Calculated properties

## amorphous Al45Mg29Hf14Si12 oxide
DFT (r2SCAN) results
remark: a learned potential made the glass
static relative permittivity ε_r: 9.468

## amorphous Sn70In30 oxide
DFT (r2SCAN) results
remark: a learned potential made the glass
static relative permittivity ε_r: 14.727

## a-SiSe (atomic ratio Si:Se = 17:83)
DFT (r2SCAN) results
remark: a learned potential made the glass
static relative permittivity ε_r: 6.543

## a-Si₂₃.₄Mg₉.₉Ti₃.₃O₆₃.₄
DFT (r2SCAN) results
remark: a learned potential made the glass
static relative permittivity ε_r: 6.663

## amorphous Zr42Te58 oxide
DFT (r2SCAN) results
remark: a learned potential made the glass
static relative permittivity ε_r: 18.392

## a-Hf₂₅.₈W₅.₇O₆₈.₆
DFT (r2SCAN) results
remark: a learned potential made the glass
static relative permittivity ε_r: 16.166

## a-B₁₃.₈Si₁₃.₁Al₁₀.₅O₆₂.₆
DFT (r2SCAN) results
remark: a learned potential made the glass
static relative permittivity ε_r: 4.396

## a-Hf₃₀.₇Te₂.₇O₆₆.₇
DFT (r2SCAN) results
remark: a learned potential made the glass
static relative permittivity ε_r: 18.847

## amorphous Zr59Hf23La12Ti6 oxide
DFT (r2SCAN) results
remark: a learned potential made the glass
static relative permittivity ε_r: 23.113

## a-Y₁₀.₂Zr₉.₈Hf₈.₇Al₇.₆O₆₃.₇
DFT (r2SCAN) results
remark: a learned potential made the glass
static relative permittivity ε_r: 17.181

## a-Hf₂₁.₂Al₉.₁Y₇.₆O₅₁.₆N₁₀.₆
DFT (r2SCAN) results
remark: a learned potential made the glass
static relative permittivity ε_r: 18.164

## a-Hf₁₄.₅Zr₁₃.₄Al₆.₅O₆₅.₆
DFT (r2SCAN) results
remark: a learned potential made the glass
static relative permittivity ε_r: 20.711

## amorphous La61Hf20Al19 oxide
DFT (r2SCAN) results
remark: a learned potential made the glass
static relative permittivity ε_r: 22.229

## a-Si₁₉.₂Ba₁₁.₇Ge₄.₁B₂.₆O₆₂.₃
DFT (r2SCAN) results
remark: a learned potential made the glass
static relative permittivity ε_r: 7.689

## a-Al₂₇.₆Hf₄.₆Zr₃.₅Y₂.₇O₆₁.₆
DFT (r2SCAN) results
remark: a learned potential made the glass
static relative permittivity ε_r: 11.781

## amorphous Hf<sub>0.6</sub>Si<sub>0.29</sub>Al<sub>0.11</sub>O<sub>1.013</sub>N<sub>0.621</sub>
DFT (r2SCAN) results
remark: a learned potential made the glass
static relative permittivity ε_r: 15.577

## a-Hf₁₆.₈Al₉.₈Si₈.₄O₆₅
DFT (r2SCAN) results
remark: a learned potential made the glass
static relative permittivity ε_r: 11.723

## amorphous Al66Hf28Si6 oxynitride with 18% N
DFT (r2SCAN) results
remark: a learned potential made the glass
static relative permittivity ε_r: 11.890

## a-GaGeSe (atomic ratio Ga:Ge:Se = 7:35:58)
DFT (r2SCAN) results
remark: a learned potential made the glass
static relative permittivity ε_r: 14.575

## a-SbSe (atomic ratio Sb:Se = 44:56)
DFT (r2SCAN) results
remark: a learned potential made the glass
static relative permittivity ε_r: 27.074

## a-B₁₈.₂Si₁₈.₂O₆₃.₆
DFT (r2SCAN) results
remark: a learned potential made the glass
static relative permittivity ε_r: 3.691

## amorphous B36N27H21Si16 at 2.786 g/cm³
DFT (r2SCAN) results
remark: a learned potential made the glass
static relative permittivity ε_r: 12.040

## a-Hf₁₅.₇Zr₁₀.₃Ti₇.₃O₆₆.₇
DFT (r2SCAN) results
remark: a learned potential made the glass
static relative permittivity ε_r: 22.497

## amorphous Si59Sr23Ca18 oxide
DFT (r2SCAN) results
remark: a learned potential made the glass
static relative permittivity ε_r: 7.932